Computed values

* O vacancy with added H and NH2 near the interface of SiO2 on Si(001) (model 2), Si side of interface 1, d = 0.8 Å: HISS (remark: one site in one model; a lower structure may be missing; not checked against measurements) binding energy (positive if bound) relative to a free H atom and a free NH2 radical (charge 0 before and after) 4.57 eV, binding energy (positive if bound) relative to a free H atom and a free NH2 radical (Fermi level at the VBM of Si) 5.33 eV, binding energy (positive if bound) relative to a free H atom and a free NH2 radical (Fermi level at mid-gap of Si) 4.57 eV, binding energy (positive if bound) relative to a free H atom and a free NH2 radical (Fermi level at the CBM of Si) 4.57 eV